* hexagonal InAlO3 (indium aluminum oxide) in P63/mmc, biaxial ε∥ = +1.5%, (0001) plane: DFT (r2SCAN) strain perpendicular to the (0001) plane -1.312 %